{"compound": "Sr3Zn2P4", "space_group": "C2/m", "system": "n-type conduction", "method": "HSE06 + SOC", "thermopower at 600 K for a doping level of 1e+18 cm⁻³ [uV/K]": -28, "thermopower at 600 K for a doping level of 1e+19 cm⁻³ [uV/K]": -248, "thermopower at 600 K for a doping level of 1e+20 cm⁻³ [uV/K]": -168, "thermopower at 600 K for a doping level of 1e+21 cm⁻³ [uV/K]": -31}
{"compound": "lanthanum gallate", "space_group": "I4/mcm", "system": "hole transport", "method": "r2SCAN + SOC", "thermopower at 600 K for a doping level of 1e+18 cm⁻³ [uV/K]": 786, "thermopower at 600 K for a doping level of 1e+19 cm⁻³ [uV/K]": 588, "thermopower at 600 K for a doping level of 1e+20 cm⁻³ [uV/K]": 397, "thermopower at 600 K for a doping level of 1e+21 cm⁻³ [uV/K]": 235}
{"compound": "Ag3Bi3TiS8", "space_group": "R-3m", "system": "n-type conduction", "method": "r2SCAN + SOC", "remark": "The undoped crystal's own electrons and holes change the coefficient by 10 μV/K or more up to 10¹⁹ per cm³ at 600 K and up to 10²⁰ at 900 K, and the second set's often at heavier doping and lower temperature too. Those values, of which some even have their sign reversed, hang on the gap, and on giving electrons and holes the same relaxation time. r2SCAN usually makes a gap too narrow. HSE06 gives these bands a gap of 0.89 eV", "thermopower at 600 K for a doping level of 1e+18 cm⁻³ [uV/K]": 273, "thermopower at 600 K for a doping level of 1e+19 cm⁻³ [uV/K]": -461, "thermopower at 600 K for a doping level of 1e+20 cm⁻³ [uV/K]": -405, "thermopower at 600 K for a doping level of 1e+21 cm⁻³ [uV/K]": -208}
{"compound": "pyrochlore bismuth platinate", "system": "hole transport", "method": "HSE06 + SOC", "thermopower at 600 K for a doping level of 1e+18 cm⁻³ [uV/K]": 618, "thermopower at 600 K for a doping level of 1e+19 cm⁻³ [uV/K]": 421, "thermopower at 600 K for a doping level of 1e+20 cm⁻³ [uV/K]": 230, "thermopower at 600 K for a doping level of 1e+21 cm⁻³ [uV/K]": 84}
{"compound": "ScAsS3", "space_group": "Pnma", "system": "n-type conduction", "method": "HSE06 + SOC", "thermopower at 600 K for a doping level of 1e+18 cm⁻³ [uV/K]": -645, "thermopower at 600 K for a doping level of 1e+19 cm⁻³ [uV/K]": -446, "thermopower at 600 K for a doping level of 1e+20 cm⁻³ [uV/K]": -246, "thermopower at 600 K for a doping level of 1e+21 cm⁻³ [uV/K]": -35}
{"compound": "BaYZn3GaO7", "space_group": "P63mc", "system": "hole transport", "method": "HSE06 + SOC", "thermopower at 600 K for a doping level of 1e+18 cm⁻³ [uV/K]": 800, "thermopower at 600 K for a doping level of 1e+19 cm⁻³ [uV/K]": 602, "thermopower at 600 K for a doping level of 1e+20 cm⁻³ [uV/K]": 403, "thermopower at 600 K for a doping level of 1e+21 cm⁻³ [uV/K]": 204}
{"compound": "YBi2O4F", "space_group": "P4/mmm", "system": "hole transport", "method": "HSE06 + SOC", "thermopower at 600 K for a doping level of 1e+18 cm⁻³ [uV/K]": 738, "thermopower at 600 K for a doping level of 1e+19 cm⁻³ [uV/K]": 540, "thermopower at 600 K for a doping level of 1e+20 cm⁻³ [uV/K]": 342, "thermopower at 600 K for a doping level of 1e+21 cm⁻³ [uV/K]": 149}
{"compound": "Cu2CdSnSe3S", "space_group": "Cm", "system": "n-type conduction", "method": "HSE06 + SOC", "thermopower at 600 K for a doping level of 1e+18 cm⁻³ [uV/K]": -303, "thermopower at 600 K for a doping level of 1e+19 cm⁻³ [uV/K]": -133, "thermopower at 600 K for a doping level of 1e+20 cm⁻³ [uV/K]": -50}
{"compound": "SiSeS", "space_group": "Ima2", "system": "n-type conduction", "method": "r2SCAN + SOC", "thermopower at 600 K for a doping level of 1e+18 cm⁻³ [uV/K]": -587, "thermopower at 600 K for a doping level of 1e+19 cm⁻³ [uV/K]": -390, "thermopower at 600 K for a doping level of 1e+20 cm⁻³ [uV/K]": -199, "thermopower at 600 K for a doping level of 1e+21 cm⁻³ [uV/K]": -66}
{"compound": "CrVO4-type indium(III) phosphate", "system": "hole transport", "method": "HSE06 + SOC", "thermopower at 600 K for a doping level of 1e+18 cm⁻³ [uV/K]": 653, "thermopower at 600 K for a doping level of 1e+19 cm⁻³ [uV/K]": 456, "thermopower at 600 K for a doping level of 1e+20 cm⁻³ [uV/K]": 264, "thermopower at 600 K for a doping level of 1e+21 cm⁻³ [uV/K]": 121}
{"compound": "Y2O2(O2)", "space_group": "C2/m", "system": "hole transport", "method": "HSE06 + SOC", "thermopower at 600 K for a doping level of 1e+18 cm⁻³ [uV/K]": 801, "thermopower at 600 K for a doping level of 1e+19 cm⁻³ [uV/K]": 603, "thermopower at 600 K for a doping level of 1e+20 cm⁻³ [uV/K]": 405, "thermopower at 600 K for a doping level of 1e+21 cm⁻³ [uV/K]": 213}
{"compound": "In2WO6", "space_group": "P42/mnm", "system": "hole transport", "method": "HSE06 + SOC", "thermopower at 600 K for a doping level of 1e+18 cm⁻³ [uV/K]": 682, "thermopower at 600 K for a doping level of 1e+19 cm⁻³ [uV/K]": 484, "thermopower at 600 K for a doping level of 1e+20 cm⁻³ [uV/K]": 290, "thermopower at 600 K for a doping level of 1e+21 cm⁻³ [uV/K]": 130}
{"compound": "HgZn3Se4", "space_group": "Pmn21", "system": "electrons", "method": "HSE06 + SOC", "thermopower at 600 K for a doping level of 1e+18 cm⁻³ [uV/K]": -313, "thermopower at 600 K for a doping level of 1e+19 cm⁻³ [uV/K]": -138, "thermopower at 600 K for a doping level of 1e+20 cm⁻³ [uV/K]": -42}
{"compound": "Ba2Pd(AsO4)2", "space_group": "C2/m", "system": "n-type conduction", "method": "HSE06 + SOC", "thermopower at 600 K for a doping level of 1e+18 cm⁻³ [uV/K]": -742, "thermopower at 600 K for a doping level of 1e+19 cm⁻³ [uV/K]": -543, "thermopower at 600 K for a doping level of 1e+20 cm⁻³ [uV/K]": -344, "thermopower at 600 K for a doping level of 1e+21 cm⁻³ [uV/K]": -137}
{"compound": "Na2Al(OH)4Cl", "space_group": "P4/nmm", "system": "n-type conduction", "method": "r2SCAN + SOC", "thermopower at 600 K for a doping level of 1e+18 cm⁻³ [uV/K]": -485, "thermopower at 600 K for a doping level of 1e+19 cm⁻³ [uV/K]": -289, "thermopower at 600 K for a doping level of 1e+20 cm⁻³ [uV/K]": -117}
{"compound": "barium hexafluoronickelate(IV)", "space_group": "R-3m", "system": "n-type conduction", "method": "r2SCAN+U + SOC", "thermopower at 600 K for a doping level of 1e+18 cm⁻³ [uV/K]": -865, "thermopower at 600 K for a doping level of 1e+19 cm⁻³ [uV/K]": -667, "thermopower at 600 K for a doping level of 1e+20 cm⁻³ [uV/K]": -468, "thermopower at 600 K for a doping level of 1e+21 cm⁻³ [uV/K]": -269}
{"compound": "Ti2GeO6", "space_group": "P42/mnm", "system": "n-type conduction", "method": "HSE06 + SOC", "thermopower at 600 K for a doping level of 1e+18 cm⁻³ [uV/K]": -652, "thermopower at 600 K for a doping level of 1e+19 cm⁻³ [uV/K]": -454, "thermopower at 600 K for a doping level of 1e+20 cm⁻³ [uV/K]": -260, "thermopower at 600 K for a doping level of 1e+21 cm⁻³ [uV/K]": -99}
{"compound": "orthorhombic SiSe2", "space_group": "Ibam", "system": "electrons", "method": "HSE06 + SOC", "thermopower at 600 K for a doping level of 1e+18 cm⁻³ [uV/K]": -545, "thermopower at 600 K for a doping level of 1e+19 cm⁻³ [uV/K]": -348, "thermopower at 600 K for a doping level of 1e+20 cm⁻³ [uV/K]": -165, "thermopower at 600 K for a doping level of 1e+21 cm⁻³ [uV/K]": -59}
{"compound": "PdSnS", "space_group": "Pca21", "system": "holes", "method": "HSE06 + SOC", "thermopower at 600 K for a doping level of 1e+18 cm⁻³ [uV/K]": -44, "thermopower at 600 K for a doping level of 1e+19 cm⁻³ [uV/K]": 345, "thermopower at 600 K for a doping level of 1e+20 cm⁻³ [uV/K]": 260, "thermopower at 600 K for a doping level of 1e+21 cm⁻³ [uV/K]": 93}
{"compound": "BaMgSnSb2", "space_group": "Cmc21", "system": "hole transport", "method": "r2SCAN + SOC", "remark": "The undoped crystal's own electrons and holes change the coefficient by 10 μV/K or more up to 10²¹ per cm³ at 300 K, up to 10²¹ at 600 K and up to 10²¹ at 900 K, and the second set's often at heavier doping and lower temperature too. Those values, of which some even have their sign reversed, hang on the overlap, and on giving electrons and holes the same relaxation time. r2SCAN can close a real gap. HSE06 gives these bands no gap", "thermopower at 600 K for a doping level of 1e+18 cm⁻³ [uV/K]": -12, "thermopower at 600 K for a doping level of 1e+19 cm⁻³ [uV/K]": -12, "thermopower at 600 K for a doping level of 1e+20 cm⁻³ [uV/K]": -8, "thermopower at 600 K for a doping level of 1e+21 cm⁻³ [uV/K]": 23}
{"compound": "NaGaH3BP2O10", "space_group": "C2/c", "system": "hole transport", "method": "r2SCAN + SOC", "remark": "The holes are so heavy that they may hop rather than move in bands, which the calculation assumes", "thermopower at 600 K for a doping level of 1e+18 cm⁻³ [uV/K]": 844, "thermopower at 600 K for a doping level of 1e+19 cm⁻³ [uV/K]": 646, "thermopower at 600 K for a doping level of 1e+20 cm⁻³ [uV/K]": 447, "thermopower at 600 K for a doping level of 1e+21 cm⁻³ [uV/K]": 250}
{"compound": "Ga5As2PS3", "space_group": "Pmm2", "system": "electrons", "method": "r2SCAN + SOC", "thermopower at 600 K for a doping level of 1e+18 cm⁻³ [uV/K]": -446, "thermopower at 600 K for a doping level of 1e+19 cm⁻³ [uV/K]": -259, "thermopower at 600 K for a doping level of 1e+20 cm⁻³ [uV/K]": -119}
{"compound": "CaAl2Si2-type BaMg2As2", "system": "hole transport", "method": "r2SCAN + SOC", "thermopower at 600 K for a doping level of 1e+18 cm⁻³ [uV/K]": 610, "thermopower at 600 K for a doping level of 1e+19 cm⁻³ [uV/K]": 413, "thermopower at 600 K for a doping level of 1e+20 cm⁻³ [uV/K]": 228, "thermopower at 600 K for a doping level of 1e+21 cm⁻³ [uV/K]": 100}
{"compound": "NbGa3", "space_group": "I4/mmm", "system": "n-type conduction", "method": "r2SCAN + SOC", "remark": "The undoped crystal's own electrons and holes change the coefficient by 10 μV/K or more up to 10²¹ per cm³ at 300 K, up to 10²¹ at 600 K and up to 10²¹ at 900 K, and the second set's often at heavier doping and lower temperature too. Those values, of which some even have their sign reversed, hang on the overlap, and on giving electrons and holes the same relaxation time. HSE06 gives these bands no gap", "thermopower at 600 K for a doping level of 1e+18 cm⁻³ [uV/K]": 3, "thermopower at 600 K for a doping level of 1e+19 cm⁻³ [uV/K]": 2, "thermopower at 600 K for a doping level of 1e+20 cm⁻³ [uV/K]": 1, "thermopower at 600 K for a doping level of 1e+21 cm⁻³ [uV/K]": -8}